DFT results

According to PBEsol, Zr6CN5 (space group P4/mmm) has a ΔHf of -1.78 eV/atom.
According to RPA@r2SCAN, RbLaSSe (space group R3m) has a ΔHf of -2.10 eV/atom.
According to MACE-MPA-0 (machine-learned potential), MgAg2SnSSe3 (space group Cm) has a ΔHf of -0.51 eV/atom.
At the LDA level, aluminium vanadate (AlVO4) (space group F-43m) shows a ΔHf of -2.82 eV/atom.